Simulation summary

Compound, Space group, System, Functional, Remark, Result, lab value
Nb2O5, Pmmn, "(010) surface, 19.3 Å film", DFT-PBEsol, -, ionization energy 5.8 eV, Nb2O5 (phase not stated): ionisation energy 7.79 eV
MgZnSSe, P3m1, "neutral Mg vacancy (next to 1 S and 3 Se), 48-atom cell, from the pure elements", DFT-PBE, -, defect formation energy 4.8 eV, -
ruthenium dioxide (RuO2), P42/mnm, "(001) surface, 9.4 Å thick", DFT-PBE, -, density of states within about 0.2 eV of the Fermi level 0.464 states/eV per atom, -
TiVO4, Cmmm, "neutral vacant Ti site (Va_Ti), in-plane biaxial strain of +1%, (001)-oriented ({001} in the tetragonal setting), supercell size 24 atoms", DFT-PBE, -, density of states within about 0.4 eV of the Fermi level 0.053 states/eV per atom; net spin moment of the cell 0.000 μB; largest spin moment on one atom 0.000 μB, -
titanium monoselenide (TiSe), Pnma, "(100) surface, 6.4 Å thick", DFT-PBE, -, density of states within about 0.2 eV of the Fermi level 0.881 states/eV per atom, -
monoclinic InGaO3, C2/m, -, DFT-PBE, -, mean electron mass 0.17 m_e, -
Ga3P2As, Imm2, "(010) surface, 5.8 Å thick", DFT (LDA), -, electron affinity 5.1 eV, -
SiGe, P1, "neutral vacant Ge site (VGe) (site 4 of 4), 32 atoms per supercell", DFT-PBEsol, -, mean outward shift of the defect site's first shell of neighbours -0.387 Å; largest shift of a host atom 0.582 Å, -
GeSnO4, P21/c, "(001) surface, 7.7 Å film", DFT-PBE, -, electron affinity 6.0 eV, -
Mg2GeSnN4, Pc, -, optB88-vdW, -, volume 13 Å³/atom, -
PtNi2, I4/mmm, "(110) surface, 7.5 Å film", DFT-PBEsol, -, work function 5.3 eV, -
ZrSi3O8, Fmm2, -, SevenNet-l3i5 (machine-learned potential), -, energy of formation -2.9 eV/atom, -
TiNbC2, P4/mmm, "(110) surface, 6.6 Å thick", WC, doubtful: it includes the strain energy of another functional's geometry, surface energy 1.7 J/m2, -
Bi2BrICl4, -, isolated sheet, DFT-PBEsol, doubtful, ionization energy 7.3 eV, -
AuAg, R-3m, -, DFT (LDA), -, density of states within about 0.4 eV of the Fermi level 0.278 states/eV per atom, -
Ta3CN2, Amm2, "(010) surface, 13.8 Å thick", DFT-PBE, -, work function 4.4 eV, -